First-principles data

r2SCAN+rVV10//rev-vdW-DF2 gives the decomposition of surface-bound AlH₂F to surface-bound AlHF and hydrogen adatom on W(110) (remark: the same calculation in rev-vdW-DF2 missed its lab check; no saddle, as the path falls straight to the products; the top lies below the separated reactants or products) a barrier along the proposed path, relative to the adsorbed reactant of -0.03 eV and a maximum energy along the proposed reaction path, relative to the gas-phase reactant of -3.82 eV.